{"formula": "As2 La1 Ru2", "sg": "I4/mmm", "case": "(100) facet, 6.3 Å thick film", "xc": "DFT-PBEsol", "surface energy [J m⁻²]": 1.70}
{"formula": "Cs1 P2 S6 Tl1", "sg": "Imm2", "case": "(100) facet, 10.6 Å thick film", "xc": "DFT-PBE", "remark": "doubtful: it includes the strain energy of another functional's geometry", "surface energy [J m⁻²]": 0.09}
{"formula": "Al2CS", "sg": "R3m", "case": "(11-20) surface, 8.6 Å film", "xc": "DFT-PBE", "surface energy [J m⁻²]": 1.17}
{"formula": "InGaAlSb3", "sg": "P3m1", "case": "(11-20) surface, 4.5 Å film", "xc": "DFT-PBE", "surface energy [J m⁻²]": 0.35}
{"formula": "O2 S1 Zn3", "sg": "Cmc21", "case": "(110) facet, 5.1 Å thick film", "xc": "rev-vdW-DF2", "remark": "doubtful: it includes the strain energy of another functional's geometry", "surface energy [J m⁻²]": 0.74}
{"formula": "TiSi (titanium monosilicide)", "sg": "Cmmm", "case": "(100) facet, 5.5 Å thick film", "xc": "PET-OMat-S (machine-learned potential)", "surface energy [J m⁻²]": 1.56}
{"formula": "Al3 Co1 Rh1 Ru1", "sg": "Amm2", "case": "(010) facet, 8.3 Å thick film", "xc": "DFT (LDA)", "remark": "doubtful: it includes the strain energy of another functional's geometry", "surface energy [J m⁻²]": 2.63}
{"formula": "C1 Mo3 P2", "sg": "R32", "case": "(10-10) facet, 9.4 Å thick film", "xc": "DFT-r2SCAN", "remark": "doubtful: it includes the strain energy of another functional's geometry", "surface energy [J m⁻²]": 2.36}
{"formula": "Ir1 O4 W1", "sg": "Cmmm", "case": "(010) facet, 6.8 Å thick film", "xc": "PET-MAD-S 1.6 (machine-learned potential)", "surface energy [J m⁻²]": 1.24}
{"formula": "Lu1 Ru1 S2", "sg": "R-3m", "case": "(11-20) facet, 5.8 Å thick film", "xc": "PET-OMat-S (machine-learned potential)", "surface energy [J m⁻²]": 0.72}
{"formula": "CsCdBr3", "sg": "P63/mmc", "case": "(10-10) surface, 13.2 Å film", "xc": "revTPSS", "remark": "doubtful: it includes the strain energy of another functional's geometry", "surface energy [J m⁻²]": 0.06}
{"formula": "Al1 In1 O3", "sg": "R3c", "case": "(11-20) facet, 10.3 Å thick film", "xc": "PBE+D3(BJ)", "remark": "doubtful: it includes the strain energy of another functional's geometry", "surface energy [J m⁻²]": 1.55}
{"formula": "Ru", "sg": "Fm-3m", "case": "(111) surface, 11.0 Å film", "xc": "DFT-r2SCAN", "remark": "doubtful: it includes the strain energy of another functional's geometry", "surface energy [J m⁻²]": 2.47}
{"formula": "Ga2Al3P2As3", "sg": "Cm", "case": "(010) surface, 5.9 Å film", "xc": "SCAN", "remark": "doubtful: it includes the strain energy of another functional's geometry", "surface energy [J m⁻²]": 0.93}
{"formula": "CoNi", "sg": "Fd-3m", "case": "(001) surface, 5.2 Å film", "xc": "DFT-PBEsol", "surface energy [J m⁻²]": 2.86}
{"formula": "Cd3 Se4 Zn1", "sg": "Cm", "case": "(010) facet, 4.2 Å thick film", "xc": "PBEsol+D3(BJ)", "remark": "doubtful: it includes the strain energy of another functional's geometry", "surface energy [J m⁻²]": 0.55}